r2SCAN meta-GGA run on V-Mo compound VMo2 (Cmcm), (001) surface, thickness t = 13.0 Å finished: mean distance to the nearest neighbour = 2.625 Å, distance between the film's outermost nuclei = 10.84 Å, shortest distance between two atoms = 2.576 Å
r2SCAN meta-GGA run on Hf-Zr-Co compound Hf5ZrCo4 (P4/mmm), (110) surface, thickness t = 4.4 Å finished: mean distance to the nearest neighbour = 2.517 Å, distance between the film's outermost nuclei = 2.252 Å, shortest distance between two atoms = 2.437 Å